rev-vdW-DF2 predicts that AlH3Cl(ads) on RhAl(110) with Al/Rh termination has a shortest bond from adsorbate Al to surface Rh of 2.56 Å, a shortest bond from adsorbate Al to surface Al of 2.88 Å, a shortest bond from adsorbate Cl to surface Al of 2.50 Å, a shortest bond from adsorbate H to surface Rh of 1.65 Å, a Al-Cl bond length within the adsorbate of 2.28 Å and a longest Al-H bond length within the adsorbate of 1.98 Å.